DFT results

trigonal WNbS2Se2 (space group P3m1, trigonal), substitutional Sb impurity at the S site (next to 3 W), 1 in every 8 substituted
functional: r2SCAN+D3(BJ)+SOC
remark: doubtful: it includes the strain energy of another functional's geometry
substitution energy E_sub: 2.57 eV

orthorhombic CsKBa4As2Br4 (space group Imm2, orthorhombic)
functional: PBE
remark: doubtful
harmonic mean of the directional hole effective masses: 2.040 mₑ

4H-germanium, neutral single vacancy (site 1 of 2), 32-atom supercell
functional: PBE
average outward displacement of the defect's nearest neighbors: -0.240 Å
max. displacement of host atoms: 0.394 Å

monoclinic ordered GaTe0.25Se0.75 (space group P2/m, monoclinic), nanosheet, 2L
functional: r2SCAN+D3(BJ)
ionization potential: 5.66 eV